Ti₁₆PtSi₃₁ in No. 5 was studied in r²SCAN, where its V/N equals 14.1 Å3/atom.

Within Boltzmann equation in PET-MAD, on a structure that the potential relaxed and DFT didn't, sulvanite Cu₃NbTe₄ (temperature: 300) is found to have a mean phonon thermal conductivity κph at room temperature from the Peierls-Boltzmann equation with a learned interatomic potential of 6.22 W/m-K, a lattice thermal conductivity along the most conductive direction at room temperature from the Boltzmann transport equation with a machine-learned potential of 6.22 W/m-K, a lattice contribution to the thermal conductivity at room temperature, minimized over direction (Boltzmann equation, ML interatomic potential) of 6.22 W/m-K, a κph anisotropy ratio (max/min, 300 K, MLFF + BTE) of 1.00, a mean phonon thermal conductivity κph at room temperature for isotopically pure material (Boltzmann transport, machine-learned force field) of 6.34 W/m-K and an average phonon linewidth as a percentage of frequency at room temperature from a BTE calculation with a machine learning potential (MLP) of 1.15 %.

CeNi in No. 63 was studied in r2SCAN+rVV10 (remark: the magnetic order is undecided), where its largest atom-resolved magnetic moment equals 0.65 μB, its magnetisation μ0M equals 0.24 T, its absolute value of the spin polarization at EF equals 51 % and its min(E_non-FM) − EFM equals 3.6 meV per magnetic atom.

Within GGA-PBEsol, the (210) surface plane of RuSb in No. 62 is found to have a surface energy γ of 1.55 J/m^2.

Al₂VO₅ in No. 63 was studied in r²SCAN (remark: the magnetic order is undecided), where its largest atom-resolved magnetic moment equals 0.78 μB, its magnetisation μ0M equals 0.15 T and its min(E_non-FM) − EFM equals 0.0 meV per magnetic atom.

The (001) surface plane of Sc₃HfSi₈ in No. 25 was studied in LDA, where its surface energy γ equals 1.76 J/m^2.

Within r²SCAN, SrLaCuSe₃ in No. 62 is found to have a V/N of 25.2 Å3/atom.

A neutral magnesium vacancy (V(Mg)) in Mg₂HgSe₃ in No. 9 (magnesium chemical potential at its upper limit) was studied in r2SCAN+rVV10, where its energy of formation equals 4.88 eV.

Within r2SCAN+rVV10, SrAl₂Ge₂ in No. 164 is found to have a crystallographic density Dx of 4.16 g/cm3, a decomposition energy (negative if stable) of -120 meV/atom, an energy of cohesion of 4.01 eV per atom and an electronic density of states at the Fermi level N(EF) of 0.06 per eV per atom.

Within r²SCAN, the (001) surface plane of Rb₁₆SrHg₇F₃₂ in No. 123 is found to have a surface energy γ of 0.23 J/m^2.

The (110) surface plane of Sr₄Al₆O₁₂S in No. 217 was studied in r²SCAN (remark: may be polar), where its surface energy γ equals 1.35 J/m^2.

Within r²SCAN, the (010) surface plane of Ti₃Ta₂MoB₄ in No. 38 is found to have a surface energy γ of 3.21 J/m^2.